Simulation summary

When the (010) surface of MgHf5N5 (C2/m) is calculated with r²SCAN, the specific surface energy is 1.68 J/m^2.
We ran r²SCAN on the (111) B2Nb2Os surface (P4/mnc, no. 128) and found that its specific surface energy is 3.06 J/m^2.
When YGe2 (Cmmm) is calculated with GGA-PBEsol, the theoretical density is 6.29 g cm⁻³, the energy above the lowest-energy combination of other phases is 57 meV/atom and the density of states at the Fermi energy is 0.26 per eV per atom.
We ran the study of doping limits (r2SCAN+rVV10, against HSE06's band edges) on ISY (Pmmn, no. 59) and found that its n-type doping limit below the CBM is -0.33 eV and its VBM-referenced Fermi energy at the hole-doping limit is 0.25 eV.
When KNbNd2O6 (C2/m, no. 12) is calculated with r²SCAN, the volume is 15.1 Å³ per atom.
When the (101) Co5Ru11 surface (P4/mmm, no. 123) is calculated with r²SCAN, the specific surface energy is 2.32 J/m^2.
We ran HSE on Cu2S2SiTe2Zn (C2, no. 5) and found that its calculated E_g (direct) is 1.80 eV, its calculated band gap including spin-orbit coupling is 1.70 eV, its theoretical density is 5.04 g cm⁻³ and its energy above the lowest-energy combination of other phases is 44 meV/atom.
We ran r²SCAN on the (113) surface of HfCuSi2 (P4/nmm) and found that its specific surface energy is 1.73 J/m^2.